Calculated properties

* Ca2Ga2O2Se3 (space group P-3m1, #164): r2SCAN+rVV10 electron density-of-states effective mass 0.25 mₑ, CB effective density of states at 300 K 3.1e+18 per cm³, ΔE to next CB 0.45 eV, effective mass (holes) 1.2 mₑ, valence-band density-of-states effective mass 2.8 mₑ, 300 K effective density of valence-band states NV 1.2e+20 per cm³
* Sc2(SO3)3 (space group P63/m): r²SCAN electron density-of-states effective mass 2.3 mₑ, CB effective density of states at 300 K 8.7e+19 per cm³, ΔE to next CB 0.20 eV, effective mass (holes) 10 mₑ, valence-band density-of-states effective mass 18 mₑ, 300 K effective density of valence-band states NV 2e+21 per cm³
* K3FeSe3 (space group P21/c, #14): r2SCAN+rVV10 electron density-of-states effective mass 14 mₑ, CB effective density of states at 300 K 1.3e+21 per cm³, energy difference from the first conduction band to the next with the same spin 0.00 eV, effective mass (holes) 11 mₑ, valence-band density-of-states effective mass 7.4 mₑ, 300 K effective density of valence-band states NV 5e+20 per cm³
* Na2Rh2SnO6 (space group C2/m): r²SCAN electron density-of-states effective mass 3.9 mₑ, CB effective density of states at 300 K 2e+20 per cm³, ΔE to next CB 0.42 eV, effective mass (holes) 6.9 mₑ, valence-band density-of-states effective mass 9.8 mₑ, 300 K effective density of valence-band states NV 7.7e+20 per cm³